DFT results

With LAK on r2SCAN geometries, we obtain for an O atom (bonded to 2 In and 2 Zn at 1.89 to 2.30 Å) in amorphous In-Zn oxide (In:Zn = 1:2) (defect-free, quenched sample 7) (remark: such values missed their lab check; a learned potential made the glass) a C_Q(¹⁷O) of -1.98 MHz.